DFT results

formula, symmetry, system, method, remark, specific surface energy [J m⁻²]
tantalum(V) oxide, "Pmmn, orthorhombic", "(0 1 0) facet, 13.0 Å thick film", PBE, doubtful: it includes the strain energy of another functional's geometry, 0.53